DFT results

trigonal VW2NbS8 in P3m1, trigonal / PBE+D3(BJ) / average DOS within approximately ±0.4 eV of the Fermi level 0.305 states/eV per atom / spin polarization around the Fermi energy -13.06 % / largest single-site spin moment (m_max) 0.778 μ_B
trigonal PbGe7 in P3m1, trigonal, neutral Pb vacancy defect, 32-atom cell / LAK / average DOS within approximately ±0.4 eV of the Fermi level 0.234 states/eV per atom
trigonal TiMoC in P3m1, trigonal / GGA-PBE / average DOS within approximately ±0.4 eV of the Fermi level 0.602 states/eV per atom
cubic MgAg2Al in Fm-3m, cubic / r²SCAN / average DOS within approximately ±0.4 eV of the Fermi level 0.218 states/eV per atom
tetragonal InGaN2 in P4/mmm, tetragonal / PW91 (remark: doubtful) / average DOS within approximately ±0.4 eV of the Fermi level 0.090 states/eV per atom
monoclinic Si3C in C2/m, monoclinic, B on the C site, 12.5% B / GGA-PBE / average DOS within approximately ±0.4 eV of the Fermi level 0.104 states/eV per atom
beta-Cr2N in P-31m, C substituting for N (site 1 of 2), 1 in 9 / LDA / average DOS within approximately ±0.4 eV of the Fermi level 1.031 states/eV per atom
monoclinic CuAl7 in C2/m, monoclinic, Cd on the Al site (site 1 of 4), 1 in 21 / PBE+D3 / average DOS within approximately ±0.4 eV of the Fermi level 0.381 states/eV per atom
hematite (Fe2O3), P on the O site, 16.7% P / LDA / average DOS within approximately ±0.4 eV of the Fermi level 0.752 states/eV per atom / spin polarization around the Fermi energy -46.04 % / M_tot per cell 8.962 μ_B / largest single-site spin moment (m_max) 2.726 μ_B
monoclinic NiPtGeSi in Pm, monoclinic / GGA-PBE / average DOS within approximately ±0.4 eV of the Fermi level 0.330 states/eV per atom / mixing enthalpy with respect to P21/m Ni2GeSi and P21/m Pt2GeSi 10.35 meV atom⁻¹
cubic Co3S4 in Fd-3m, cubic / GGA-PBEsol / average DOS within approximately ±0.4 eV of the Fermi level 0.629 states/eV per atom
Heusler MnCo2Si in Fm-3m, cubic, neutral Si vacancy defect, 32-atom cell / LDA / average DOS within approximately ±0.4 eV of the Fermi level 0.551 states/eV per atom / spin polarization around the Fermi energy 51.54 % / M_tot per cell 36 μ_B / largest single-site spin moment (m_max) 2.681 μ_B